Calculated properties

TASK on r2SCAN+rVV10 geometries predicts that 2H-MoTe2:V (P63/mmc, [V] = 5.4×10²⁰ cm⁻³, 4.17% of Mo sites) (non-SOC calculation, bulk layered phase, ordered array of charge-neutral dopants, undoped lattice constants from r2SCAN+rVV10) (remark: the same calculation in HSE06 missed its lab check; the sampled k-points may miss some valleys) has an absorption-edge upshift ΔE (undoped host + jellium, same hole concentration p) of 0.103 eV, an optical effective mass m*_opt of the dopant-free host with as many holes and a uniform neutralizing background of 1.13 m0 and an unscreened intraband plasma energy ħω_p of the undoped host cell charged with an equal number of holes in jellium of 0.812 eV.
optB88-vdW on rev-vdW-DF2 geometries predicts that an ordered monolayer of the sulfonic acid C10H5F17O3S (R-SO3H → RSO3* + H*, R = 1H,1H,2H,2H-perfluorodecyl, H* on a surface anion) on bare monoclinic ZrO2(-111) (remark: this kind of calculation missed its lab check) has an energetically most favourable coverage on a per-molecule basis, of 2.25 and 3.38 of 2.25 molecules/nm².
ωB97M-V//ωB97X-D3(BJ) gives the gas-phase protolysis SiBr(OH)3 + H2O → Si(OH)4 + HBr an Eckart tunneling correction factor for the highest transition state at 100 °C of 1, an Eckart tunneling correction factor for the highest transition state at 200 °C of 1, an Eckart tunneling correction factor for the highest transition state at 300 °C of 1 and an Eckart tunneling correction factor for the highest transition state at 400 °C of 1.
RPBE ΔSCF on r2SCAN+rVV10 geometries predicts that a Hf atom (in Cl3Hf; bonded to 3 Cl, and to 2 O of the surface) of reacted HfCl4 (split into Cl3Hf (on O and W) and Cl (on W)) on p(2×1)-O/W(110) (0.5 ML, threefold hollow) (surface concentration Γ = 0.88 nm⁻²) (remark: not checked against measurements; other products may be lower; less sure for a transition metal in a compound) has a XPS chemical shift of Hf 4f7/2 vs. Hf bonded to 4 Cl in HfCl4(g) (adsorbate-free surface work function added) of -2.67 eV.
LAK with a full core hole on r2SCAN geometries predicts that an O atom (neighbours Ga at 1.86 Å (which has 4 O), Ga at 1.88 Å (5 O), In at 2.22 Å (6 O)) in a-InGaZnO4 model prepared by cooling at 270 K/ps (defect-free, melt-quenched sample 7, broadened by 1 eV, energy scale aligned to the experimental peak of ZnO) (remark: not checked against measurements; a learned potential made the glass) has a σ_peak (O K-edge absorption, 1st of 3 peaks) of 1.53 Mb, an O K-edge absorption cross section at the 2nd of 3 peaks of 0.63 Mb and an O K-edge XANES intensity at the top of peak 3 of 3 (as a cross section) of 0.42 Mb.
ωB97M-V/C-PCM//B3LYP-D4 with no outer waters predicts that the aqueous [WOF4(H2O)]⁻,H⁺/[WF4(OH)(H2O)]⁻ couple (one e⁻) (remark: the same calculation in ωB97M-V/SMD missed its lab check) has a standard reduction potential on the SHE scale of -0.92 V.
optB88-vdW//rev-vdW-DF2 predicts that CH3 on γ-TiAl(110), Al-terminated, precovered with I (7.3 nm⁻²) (1.37 nm² surface supercell) (remark: the same calculation in rev-vdW-DF2 missed its lab check on clean surfaces; the surface itself rearranges; the layer rearranges into a lower form than its reference; the layer has a lower arrangement that the search missed; the search may have missed a lower arrangement of the layer; may include a further rebuilding of the surface) has an adsorption energy (negative values indicate binding) of -1.29 eV.
PBEsol + non-self-consistent spin-orbit coupling on rescaled r2SCAN geometries gives a free-standing 0.87 nm diameter [110] nanowire of Mo3Si (space group Pm-3n) (28 atoms per repeat, as Mo21Si7, 300 K, current along the wire) (remark: not checked against measurements) a ballistic conductance of 2.77 G₀, a Sharvin conductance per unit cross section G_Sh/A of 0.368 ×10¹⁵ S/m², a ballistic conductance per unit area relative to bulk of 0.482 and a relative conductivity σ/σ_bulk (constant-τ approximation, same τ for both) of 0.220.
ωB97M-V/SMD//B3LYP-D4 predicts that the cleavage of the Ge–Si bond by aqueous OH⁻ in the GeH2(SiH3)-SiH3 cluster model of SiGe (microsolvated with 1 extra H2O, 1 mol·L⁻¹ etchant, adduct-free direct route) (remark: this method missed its lab check; with so few waters the barrier may be far off; ωB97M-V's barriers for Ge and SiGe are far above those from measured etch rates) has a largest free energy barrier at 25 °C measured from the reactants or any preceding minimum of 96.7 kJ mol⁻¹, a log10 of the Eyring rate constant per bond (s⁻¹) at 25 °C and 1 M etchant of -4.2 and a per-bond log_10(k_TST/L mol⁻¹ s⁻¹) at 25 °C in the dilute limit of -4.2.
r2SCAN + T-matrix predicts that the Cl_{O} defect in wurtzite beryllium monoxide (charge state +1) (remark: not checked against measurements; the defect's scattering is probably a little low; a charged defect's resonance can depend on the cell's size) has a lowest phonon scattering resonance frequency (sharp or broad) from phase-shift analysis of 8.0 THz.
hybrid DFT (HSE06) gives a Si vacancy near the interface of coherently strained Ge on Si(001) (4.8 Å on the Si side of interface 1, site bonded to 4 Si atoms) (remark: one site in one model) a spin-only total magnetic moment of the supercell, charge state -2 of 0.00 Bohr magnetons and a minimum silicon–silicon separation across the vacancy in the -2 charge state of 2.62 angstrom.
PBEsol on r2SCAN geometries gives the Be_{C} defect in hexagonal tungsten monocarbide (space group #187) (element-rich limits at μ_i = μ_i(pure element) or where a vacancy formation energy reaches zero, other compounds neglected) (remark: not checked against measurements) a solution energy of Be under W-rich conditions, relative to bulk Be of 3.18 eV and a solution energy of Be under C-rich conditions, relative to bulk Be of 3.67 eV.
DFT (r2SCAN) predicts that an O atom (bonded to 1 In and 2 Zn; 3.85 Å from the defect) at an O vacancy (charge 0; the missing O was bonded to 3 In and 1 Zn; nearest metals Zn at 1.5 Å, In at 2.1 Å, In at 2.1 Å, In at 2.6 Å and In at 3.5 Å) in amorphous oxide with a metal composition of In:Ga:Zn = 2:1:1 (remark: not checked against measurements; a learned potential made the glass; it may ionize in a larger cell; with the core hole its sign may differ) has an O 1s BE shift (initial state only) vs. mean O BE of the defect-free film of -0.50 eV and an initial-state oxygen 1s core-electron binding energy minus that of the same atom without the defect of -0.04 eV.
DFT (r2SCAN) gives interstitial Rh in amorphous La2Si2O7 (total cell charge 0, mean over cells of the lowest-energy site) (remark: not checked against measurements; a learned potential made the glass) an insertion energy relative to bulk Rh of 2.34 eV and an E_sol vs. isolated Rh atom of -3.07 eV.
ωB97M-V/SMD//B3LYP-D4 with no outer waters predicts that the aqueous equilibrium [Pt(SO4)(H2O)3] + SO4²⁻ ⇌ [Pt(SO4)2(H2O)2]²⁻ + H2O (ligand, in any protonation state: sulfate) (remark: this method missed its lab check; the method's mean absolute error on like measurements is 9.3 log units) has a log K for binding at 25 °C of 10.4 and a ΔG°_rxn(25 °C) of -59.6 kJ mol⁻¹.
DFT (r2SCAN) predicts that the Pd_{i} defect in CuAu-I ordered InGaAs2 (chemically ordered alloy, most stable configuration on the diffusion path) (remark: a rival form or path lies close; not checked against measurements) has a V_rel (q = 0) of 8.0 Å³.
ωB97M-V//ωB97X-D3(BJ) predicts that the reactant complex of the gas-phase silylation ScCp2Cl + Si2H6 → Sc(SiH3)Cp2 + SiH3Cl (spin singlet) (remark: not checked against measurements) has a relative enthalpy at 298 K (vs. separated reactants) of -31.9 kJ mol⁻¹.
DFT (r2SCAN) predicts that one F atom replacing one O atom in amorphous In-Ga oxide (In:Ga atomic ratio 3:1) (O site, original bond lengths 1.85 Å (Ga) and 2.17, 2.31, 2.32 Å (In)) (remark: a learned potential made the glass; not checked against measurements; one site in one model) has a Fermi level, counted upwards from the conduction band minimum, at which the ion takes two electrons and parts into a neutral O vacancy and a distant ion (charge +1) of 1.05 eV.
B3LYP-D4/C-PCM predicts that the aqueous cleavage of the Si-O bond of Si(OH)2F-OSi(OH)3 (a cluster model of SiO2) by HF2⁻ (no further explicit waters, etchant at 1 mol/L, associative path) (remark: this method missed its lab check; with so few waters the barrier may be far off) has a Gibbs free energy increase at 25 °C between the two points that define the ωB97M-V barrier of 31.0 kJ mol⁻¹.
hybrid DFT (HSE06) gives the Ge_{Al}–N_{O} pair in sapphire (aluminum(III) oxide) (charge +1, spin 1/2, about C1 symmetry, nucleus: Ge with 1 N at 1.85 Å and 5 O at 1.85 to 1.99 Å, part of the defect, 1.85 Å from the atom with the most spin) (remark: the isotropic part lacks core polarization) an isotropic ⁷³Ge hyperfine constant of 19.3 MHz and a ⁷³Ge dipolar hyperfine constant T (A∥ = a_iso + 2T) of 0.34 MHz.
DLPNO-CCSD(T)/CBS//B3LYP-D4 plus ωB97M-V/SMD solvation predicts that the wet-etch step in which aqueous F⁻ with NH4⁺ cleaves the Si-Si bond of SiH(SiH3)(OH)-SiH3 (cluster model of Si) (1 M pre-complexed etchant, +3 explicit H2O, associative route) (remark: this method missed its lab check) has a Gibbs free energy of association of the separated reactants into the reactant complex at 25 °C of 21.5 kJ mol⁻¹, a free energy of the Si–F bond-forming transition state TS1 relative to the isolated reactants at 25 °C of 46.5 kJ mol⁻¹, a ΔG of the first intermediate (adduct) vs. separated reactants at 25 °C of 37.5 kJ mol⁻¹, a free energy of the second transition state (Si–Si bond breaking) with respect to the isolated reactants at 25 °C of 70.2 kJ mol⁻¹, a second-intermediate free energy referenced to the free reactants (bond broken, entering group bonded to the centre, 25 °C) of 57.5 kJ mol⁻¹ and a ΔG(separated reactants → H-transfer TS3) at 25 °C of 57.3 kJ mol⁻¹.
r2SCAN+rVV10 predicts that the reaction BCl3 → BCl2* + Cl* (dissociative adsorption) on bare Ta(110) (1.23 nm² cell) (remark: not checked against measurements) has an adsorption energy before reaction, E(adsorbed) − E(separated) of -2.56 eV, a reaction energy relative to the separated reactants of -3.94 eV and a reaction energy at the most stable site found, from separated reactants to product of -4.20 eV.
HSE06-D3(BJ)//r2SCAN+rVV10 predicts that the reaction Si2Cl6 → SiCl3* + SiCl3* (dissociative adsorption; SiCl3 = trichlorosilyl) on bare silicon (100) surface with p(2×2) buckled dimers (1.18 nm² surface cell) (remark: its k-points omit Γ, so the gap may be too wide) has a theoretical energy gap of the unreacted thin slab including surface states of 0.80 eV, an ε_HOMO of the starting slab relative to the vacuum level of -5.51 eV, an E_LUMO − E_vac of the slab before reaction of -4.71 eV, a theoretical electronic gap of the thin slab model with its surface states following the reaction and release of any volatile product of 1.00 eV, a top of the slab's occupied states referenced to vacuum after the step once any gaseous product has left of -5.58 eV and a vacuum-aligned lowest empty level of the slab after reaction and purge of any gaseous product of -4.59 eV.
ωB97X-D3(BJ) predicts that the gas-phase oxidative addition Ni(CO)3 + HF → NiHF(CO)3 has a q_Hirshfeld(Ni) in the first reactant of -0.04 e, a reacting F-H bond distance in reactant 2 of 0.93 angstrom, a Mayer bond order (MBO) of the reactive F–H bond in the second reactant of 0.97 and a q_Hirshfeld(F) in reactant 2 of -0.22 e.
hybrid DFT (HSE06) predicts that the Si_{i} defect in monoclinic Al7BN8 (space group #8) (alloy with an ordered atomic arrangement) has a d_NN(Si–N) at q = +2 of 1.75 angstrom, a d_NN(Si–N) at q = +1 of 1.76 angstrom, a d_NN(Si–N) at q = 0 of 1.78 angstrom, a d_NN(Si–N) at q = -1 of 1.80 angstrom and a d_NN(Si–B) at q = -2 of 1.80 angstrom.
r2SCAN+rVV10//rev-vdW-DF2 gives the reaction Zr(cyclo[CCHCHCHCH])CpCl2* → ZrCpCl2* + cyclo[CCHCHCHCH]* on Al-terminated D023-ZrAl3(110) (remark: the same calculation in rev-vdW-DF2 missed its lab check) a forward activation barrier from the adsorbed reactant of 0.42 eV.
r2SCAN+rVV10//rev-vdW-DF2 gives the reaction OH* → H* + O* on Ru/Si-terminated CsCl-type RuSi(110) precovered with 13.4 O per nm² (0.97 nm² surface supercell) (remark: the same calculation in rev-vdW-DF2 missed its lab check on clean surfaces' barriers; the layer has a lower arrangement that the search missed; the barrier may be too high, as the path starts above the reactants' lowest state; the surface itself rearranges; counts from the reactant's rearranged layer; the top may be too high, as its layer is in a higher form than the reactant's; may include a further rebuilding of the surface) an E_TS(covered) − E_TS(clean), both relative to the gas phase of 0.28 eV.
HSE06 ΔSCF on r2SCAN geometries gives the B_{Ga}–Cu_{Ga} pair in gallium monoarsenide (charge -2, atom: Cu with 4 As at 2.36 to 2.38 Å, part of the defect) (remark: such values missed their lab check, which had only other elements; one k-point can split like atoms by about 0.3 eV) a Cu 2p binding energy minus that of copper substituting for gallium in charge state -2 of -0.01 eV.
HSE06 on r2SCAN+rVV10 geometries predicts that a bilayer of GaSe-type GaInS2 (S-In-Ga-S from the bottom) on PtSe2 in AbC AbbA stacking (stacking listed bottom to top, anions in uppercase, layers strained to a common in-plane lattice constant) (remark: not checked against measurements) has a VB edge position at Γ relative to E_vac on the upper side of -5.614 eV, a share of the VBM partial charge density in layer 1 from the bottom of 100 %, a share of the VBM partial charge density in layer 2 from the bottom of 0.00 %, a conduction band minimum at Γ relative to the top vacuum level of -3.689 eV, a CBM weight on layer 1 from the bottom of 3 % and a CBM weight on layer 2 from the bottom of 97 %.
optB88-vdW//rev-vdW-DF2 predicts that the reaction iPr-amd* → CH3CH(CH3)NCCH3* + CH3CH(CH3)N* on Al-terminated NiAl(100) (iPr-amd: N,N'-diisopropylacetamidinate) (remark: not checked against measurements) has a ΔE_rxn (species adsorbed separately) of -0.68 eV.
DFT (r2SCAN) gives an O atom (bonded to 1 In and 2 Ga; 3.05 Å from the defect) at an O vacancy (charge 0; the missing O was bonded to 3 Ga; nearest metals Ga at 1.5 Å, Ga at 1.6 Å, Ga at 2.1 Å, Ga at 3.3 Å and Ga at 3.4 Å) in In-Ga-O in the amorphous phase (In:Ga at. ratio 1:5) (remark: not checked against measurements; a learned potential made the glass; with the core hole its sign may differ) an O 1s BE shift (initial state only) vs. mean O BE of the defect-free film of -0.11 eV and an initial-state oxygen 1s core-electron binding energy minus that of the same atom without the defect of -0.27 eV.
BEEF-vdW + harmonic transition-state theory on rescaled rev-vdW-DF2 geometries and vibrations predicts that outward O diffusion at IrAl(110) (Al/Ir termination) (oxygen overlayer of 5.9 atoms/nm² (3 per cell), most loosely bound atom migrating from its most stable interstitial site in the top 2.15 Å to its most stable adsorption site, others left adsorbed) (remark: not checked against measurements; metastable, as a structure with another adatom moved lies lower; rough, as the saddle is mainly a motion of other atoms; the saddle leads to a state with another adatom moved) has a log₁₀ k (T = 200 °C, k in s⁻¹) of 12.5, a log₁₀ k (T = 300 °C, k in s⁻¹) of 12.6 and a log₁₀ k (T = 400 °C, k in s⁻¹) of 12.7.